LDA gives SnPtS$_4$ in P2/m, no. 10 a calculated E$_g$ (direct) of 0.979 eV.
GGA-PBEsol gives α-cesium tin triiodide (-1% strain applied along the [001] axis) (remark: doubtful: the gap is so narrow that the bands may be crossed or inverted) a calculated E$_g$ (direct) of 0.058 eV.
PBE0@PBE gives InGaSSe in P3m1 (+2.4% biaxial strain in the (0001) plane, other dimensions held) a calculated E$_g$ (direct) of 1.484 eV.
GW (G0W0@PBE) gives c-hafnium dioxide a calculated E$_g$ (direct) of 5.525 eV. Measurements on HfO2 (phase not stated) find a smallest direct gap of 5.9 eV.
WC gives GeSc$_2$Se$_2$Te$_2$ in I$\bar{4}$m2, no. 119 (biaxially strained by -1.2% in the (001) plane) (remark: doubtful: the gap is so narrow that the bands may be crossed or inverted) a calculated E$_g$ (direct) of 0.307 eV.
HSE06 gives LiCl (lithium chloride) in P6$_3$mc, no. 186 a calculated E$_g$ (direct) of 7.338 eV. Experiment gives LiCl (NaCl structure, Fm-3m) a band gap of 9.4 eV.
HSE06@PBE predicts that MgSiAs2O8 in Amm2 (+2% uniaxial strain along [010]) has a calculated E$_g$ (direct) of 4.139 eV.
GGA-PBE predicts that Si$_2$GeO$_6$ in C222, no. 21 (+1.6% strain along [100], no Poisson relaxation) has a calculated E$_g$ (direct) of 4.457 eV.
GGA-PBEsol gives chalcopyrite silver gallium ditelluride a calculated E$_g$ (direct) of 0.269 eV. In the lab, AgGaTe2 (I-42d) shows a band gap of 1.31 eV (chalcopyrite, 300 K, direct).
HSE06@PBE predicts that Li$_2$TaNbO$_6$ in R$\bar{3}$, no. 148 ((0001) plane strained biaxially by -4.5%, remaining dimensions unchanged) has a calculated E$_g$ (direct) of 5.201 eV.
LDA gives wurtzite aluminium antimonide (biaxially strained by -3% in the (0001) plane) a calculated E$_g$ (direct) of 1.499 eV. In experiments on unstrained AlSb (F-43m), the smallest direct gap is 2.21 eV (298 K).
GGA-PBEsol gives Ba$_2$HfPbO$_6$ in P4/mmm, no. 123 (biaxially strained by +0.75% in the (001) plane) a calculated E$_g$ (direct) of 0.823 eV.